First-principles data

Within r2SCAN meta-GGA, LiNbO3-type MgTiO3 (R3c) (remark: doubtful) is found to have a CBM effective mass of 1.93 m0.
BaMoS4 (I41/a) was studied in LAK, where its CBM effective mass equals 1.21 m0.
Ge2H6O2S (Cmcm) (under uniaxial strain of -2.25% in the [010] direction, other dimensions fixed) was studied in PBEsol+D3(BJ), where its CBM effective mass equals 0.76 m0.
Experiment gives SiO2 (amorphous) an electron mass of 0.5 m_e (film, tunnelling effective mass, thermally grown thin oxide, Fowler-Nordheim tunnelling). Within GLLB-SC, alpha-quartz SiO2 (P3221) (+1.5% shear deformation between [0001] and [11-20]) (remark: doubtful: the differences between the cells may be largely numerical noise or rounding) is found to have a CBM effective mass of 0.55 m0.
Within DFT (PBEsol), Mg2AlNbO6 (Fm-3m) is found to have a CBM effective mass of 0.31 m0.
Within HSE06+D3, Te2Se (P63mc) is found to have a CBM effective mass of 0.12 m0.
Within r²SCAN+D3(BJ), C18H8B2N4O4 (P-1) (remark: doubtful) is found to have a CBM effective mass of 2.49 m0.
YGa3Al2N6 (C222) was studied in TASK, where its CBM effective mass equals 0.28 m0.